the gas-phase dissociation InCl(OMe) → InCl + OCH3 / ωB97M-V//ωB97X-D3(BJ) (remark: not checked against measurements) / bond dissociation energy (BDE) at 0 K: 0.98 eV
gaseous SiH2Cl2, name: dichlorosilane (DCS) / ωB97M-V//ωB97X-D3(BJ) (remark: not checked against measurements) / anion VDE: 2.47 eV
W(110) (clean surface), ordered monolayer of the thiol C4H10S (R-SH → RS* + ½ H2, R = butyl) / rev-vdW-DF2 (remark: this kind of calculation missed its lab check) / optimal packing density among 3.54, 4.04 and 4.72 (lowest energy per molecule): 3.54 molecules/nm²
amorphous InGaZnO4 (cooled at 270 K/ps), O atom (bonded to 2 Ga and 1 Zn; 2.74 Å from the defect) at an O vacancy holding one H (charge -1; as H on metal; the missing O was bonded to 1 In, 1 Ga and 1 Zn; nearest metals Zn at 1.5 Å, Ga at 2.0 Å, In at 2.8 Å, In at 3.2 Å and Ga at 3.3 Å) / LAK on r2SCAN geometries (remark: such values missed their lab check; a learned potential made the glass; it may ionize in a larger cell; metals trap two of the electrons, and in HSE06 such forms are almost never as stable as charge +1) / ¹⁷O C_Q: 5.68 MHz
pyridine adsorbed on bare Ta(110), coverage 0.81 per nm², intact / rev-vdW-DF2 / shortest interfacial N-Ta bond, adsorbate N to substrate Ta: 2.05 Å
gas-phase reaction P(tBu)3 → PH(tBu)2 + Me2C=CH2 / PBE0-D3(BJ) (remark: not checked against measurements) / H_TS − H_reactants at 298 K, single step: 261.6 kJ/mol / single-step entropy of the transition state relative to the reactants at 298 K and 1 bar: 19 J/(mol K)
the reaction Si2H6* + Cl* → SiH3SiH2* + HCl* on Si-terminated IrSi(011) (axes b < a < c) / r2SCAN+rVV10//rev-vdW-DF2 (remark: the same calculation in rev-vdW-DF2 missed its lab check) / reaction barrier referenced to the separately adsorbed reactants: 1.25 eV
polar Ab Bc configuration of parallel bilayer BN, out-of-plane pressure of 8 GPa, stacking labeled bottom to top, anions in uppercase / DFT (LDA) (remark: not checked against measurements) / interlayer distance between facing atomic planes: 2.839 Å / Δφ (electrostatic potential in vacuum, above minus below): 368.8 mV / in-plane rigid-layer mode frequency: 66.0 1/cm / wavenumber of the rigid-layer breathing mode: 167.2 1/cm / average electrostatic potential at the top-layer atoms relative to the bottom-layer atoms: 357.5 mV
gas-phase dissociative ionization e⁻ + RhCp(CO)(PH3) → RhCp(PH3)⁺ + CO + 2 e⁻ / B2GP-PLYP-D3(BJ)//ωB97X-D3(BJ) (remark: not checked against measurements) / thermochemical onset at 0 K: 8.86 eV
aminated m-HfO2(001) with 3.8 bridging NH2/nm² and 3.8 bridging OH/nm², C atom (bonded to 2 C and N) of intact adsorbed aniline, surface coverage 0.95 nm⁻² / r2SCAN+rVV10 (remark: the surface is metastable, as it has a lower form) / interatomic distance between bonded C atoms: 1.39 Å / C–N bond length: 1.42 Å / height relative to the topmost heavy atom of the surface before adsorption: 2.0 Å
InHCl⁺ formation from gas-phase InHCl2 (e⁻ + InHCl2 → InHCl⁺ + Cl + 2e⁻) / ωB97M-V//ωB97X-D3(BJ) (remark: not checked against measurements) / thermochemical onset at 0 K: 11.31 eV
bare (0001) face of ruthenium, reaction [C4H10O3P]H* + Hf(NMe2)4 → [C4H10O3P]Hf(NMe2)3* + HNMe2 (Hf(NMe2)4 = tetrakis(dimethylamido)hafnium) at a full inhibitor layer of butylphosphonic acid (bound by BuPO3H2 → PC4H10O3* + ½ H2; 5.7 per nm²), less one molecule per cell,, 1.57 nm² supercell / optB88-vdW//r2SCAN+rVV10 (remark: not checked against measurements; a chelated product may be lower; a product has no bond to the surface, and might desorb; the reference layer relaxed to a lower form) / final-state energy with products adsorbed, relative to reactants at infinite separation: -1.20 eV